## As vacancy near the interface of Al2O3 on an As-terminated In0.5Ga0.5As(001) surface, at 6.8 Å into In0.5Ga0.5As off interface 1, the As-terminated In0.5Ga0.5As (001) upper face bordering Al2O3, with bonds to 2 Ga and 2 In
HSE06 hybrid DFT results
remark: one site in one model; one charge is only metastable; the defect moves or rebonds away from this site; includes a wider rearrangement of the stack; not converged with the cell's size; this method missed its lab check
transition level above valence band of In0.5Ga0.5As (-2/-3): 0.73 eV
transition level below conduction band of In0.5Ga0.5As (-2/-3): -0.21 eV
transition level above valence band of amorphous Al2O3 (-2/-3): 4.79 eV
transition level below conduction band of amorphous Al2O3 (-2/-3): 0.65 eV